First-principles data

According to r2SCAN+rVV10, a rhombohedral CdCl2(0001)/rhombohedral YOF(0001) junction has a work of separation of 0.328 J/m², a shortest distance across of 3.19 Å and an interface dipole of -0.456 eV.
At the r2SCAN+rVV10 level, P4/nmm BiOCl(001) on Pnma Sb2Se3(100) shows a work of separation of 0.235 J/m², a shortest distance across of 3.35 Å and an interface dipole of 0.108 eV.
At the r2SCAN+rVV10 level, Cmcm CaAg(111) on F-43m AlSb(110) (remark: this method failed a lab check: work of separation) shows a work of separation of 1.24 J/m².
According to r2SCAN+rVV10, a rhombohedral Tl2O(0001)/trigonal BaMg2As2(0001) junction has a work of separation of 0.435 J/m², a shortest distance across of 3.05 Å and an interface dipole of 0.103 eV.